First-principles data

Calculations on Me2O adsorbed on hydroxylated α-Al2O3(0001), with 15.3 bridging OH per nm² (coverage 0.73 per nm², intact) with HSE06-D3//r2SCAN+rVV10 (remark: not checked against measurements) yield an E_ad (negative values indicate attraction to the surface) of -0.53 eV.
Calculations on atomic Cl adsorbed on α-cristobalite SiO2(101) with 4.9 F per nm² (at an adsorbate coverage of 0.61 per square nanometre) with r2SCAN+rVV10 (remark: not checked against measurements) yield an E_ad (negative values indicate attraction to the surface) of -0.23 eV and an adsorption energy relative to ½ Cl2 of 1.08 eV.
Calculations on SF4 adsorbed on hydroxylated monoclinic HfO2(-111), with 2.3 terminal OH and 2.3 bridging OH per nm² (coverage 0.76 per nm², intact) with r2SCAN+rVV10 (remark: not checked against measurements; partly dissociated, with a bond stretched by over 18%; at best metastable, as a reacted form is lower in r2SCAN+rVV10) yield an E_ad (negative values indicate attraction to the surface) of -1.27 eV.
With HSE06-D3//r2SCAN+rVV10, we obtain for SiH3 adsorbed on hydroxylated anatase TiO2(001), with 4.7 terminal OH per nm² (coverage 0.78 per nm², intact) (remark: not checked against measurements; the program warned about an electronic state; a self-trapped state could be lower; the gap nearly closes, so it's sensitive to the cell and method; the real surface's reconstruction is left out; a bond of the surface opens) an E_ad (negative values indicate attraction to the surface) of -2.47 eV.